Calculated properties

compound  system  theory  largest ∠C–Mo–N [degrees]
gaseous Mo(CO)4(NMe3)⁻  doublet, anion of: tetracarbonyl(trimethylamine)molybdenum  ωB97X-D3(BJ)  176